formula, case, method, remark, result
clean α-Al2O3(0001), "C atom (in C6H16NSi; bonded to H, 2 C and N; one of 2 alike) of reacted SiH3(NiPr2) (split into C6H16NSi (on Al and O) and H (on Al)), surface concentration Γ = 0.73 nm⁻²", PBEsol ΔSCF on r2SCAN+rVV10 geometries, not checked against measurements; other products may be lower, "core-level C 1s binding-energy shift (relative to C bonded to H, N and 2 C in gaseous SiH3(NiPr2)) -0.07 eV"
amorphous SiO2 with 4.1 OH per nm², "C atom (in a molecule with no bond to the surface; bonded to H, 2 C and Co; one of 5 alike) of intact adsorbed CoCp(CO)2, coverage 0.69 per nm²", r2SCAN ΔSCF on r2SCAN+rVV10 geometries, "not checked against measurements; one small patch, and a learned potential made the glass; the surface is metastable, as it has a lower form", "core-level C 1s binding-energy shift (relative to C bonded to H, 2 C and Co in gaseous CoCp(CO)2) -0.61 eV; initial-state part of the C 1s shift (relative to C bonded to H, 2 C and Co in gaseous CoCp(CO)2) 0.15 eV"
bare (001) surface of monoclinic HfO2, "C atom (bonded to 3 H and Si, and to Hf of the surface) of intact adsorbed SiMe3(NHSiMe3), surface concentration Γ = 0.95 nm⁻²", PBEsol ΔSCF on r2SCAN+rVV10 geometries, "not checked against measurements; the surface is metastable, as it has a lower form; at best metastable, as a reacted form is lower; a bond of the surface opens", core-level C 1s binding-energy shift (relative to C bonded to 3 H and Si in gaseous SiMe3(NHSiMe3)) 0.87 eV
bare Mo(110), "C atom (bonded to 3 H and C; one of 8 alike) of intact adsorbed Ti(OiPr)4, coverage 0.65 per nm²", PBEsol ΔSCF on r2SCAN+rVV10 geometries, not checked against measurements, "core-level C 1s binding-energy shift (relative to C bonded to 3 H and C in gaseous Ti(OiPr)4, after adding the adsorbate-free surface's work function) -0.27 eV"
clean TiN(100) slab, "C atom (bonded to 2 H and 2 F) of intact adsorbed CH2F2, surface concentration Γ = 0.86 nm⁻²", RPBE ΔSCF on r2SCAN+rVV10 geometries, not checked against measurements; the hole is probably overscreened in this small cell, work-function-corrected C 1s BE shift (adsorbate-free surface Φ added) relative to C coordinated by 2 H and 2 F in gas-phase CH2F2 -2.94 eV
bare W(110), "C atom (bonded to H and 2 C, and to 2 W of the surface; C-C 1.44 to 1.46 Å, C-surface W 2.54 to 2.62 Å) of intact adsorbed benzotriazole, coverage 0.88 per nm²", RPBE ΔSCF on r2SCAN+rVV10 geometries, not checked against measurements, "core-level C 1s binding-energy shift (relative to C bonded to H and 2 C in gaseous benzotriazole, 1.38 and 1.41 Å from its heavy neighbours, after adding the adsorbate-free surface's work function) -1.23 eV"
bare β-Si3N4(0001), "C atom (in C5MoO5; bonded to O and Mo, and to N of the surface; C-O 1.35 Å, C-Mo 2.46 Å, C-surface N 1.33 Å) of reacted Mo(CO)6 (split into C5MoO5 (on N and Si) and CO (on N and Si)), coverage 0.67 per nm²", r2SCAN ΔSCF on r2SCAN+rVV10 geometries, "not checked against measurements; the surface is metastable, as it has a lower form; other products may be lower; less sure, as electrons probably drifted into a level that the hole pulls down", C 1s binding energy shift referenced to the C bonded to O and Mo in gas-phase hexacarbonylmolybdenum -1.02 eV; final-state (screening) part of the C 1s shift (relative to C bonded to O and Mo in gaseous hexacarbonylmolybdenum) -1.78 eV
hydroxylated anatase TiO2(001) at a terminal OH coverage of 4.7 nm⁻², "C atom (in C8H25HfN4; bonded to 3 H and N; one of 8 alike) of reacted Hf(NMe2)4 (turned into C8H25HfN4 (with H from the slab, on O and Ti)), surface concentration Γ = 0.78 nm⁻²", PBEsol ΔSCF on r2SCAN+rVV10 geometries, not checked against measurements; the real surface's full reconstruction is left out; other products may be lower, "core-level C 1s binding-energy shift relative to C bonded to 3 H and N in gaseous Hf(NMe2)4, a mean over 8 such atoms -0.31 eV"
p(2×2) asymmetric-dimer phase of clean Si0.5Ge0.5(100), "C atom (bonded to 3 F and C; one of 2 alike) of intact adsorbed hexafluoroacetylacetone (enol), surface concentration Γ = 0.82 nm⁻²", r2SCAN ΔSCF on r2SCAN+rVV10 geometries, "not checked against measurements; one random arrangement of the alloy; less sure, as electrons probably drifted into a level that the hole pulls down", "C 1s BE shift relative to the free Hhfac molecule (C bonded to 3 F and C), 2-atom average -2.11 eV; final-state (screening) part of the C 1s shift (relative to C bonded to 3 F and C in gaseous Hhfac, a mean over 2 such atoms) -1.70 eV"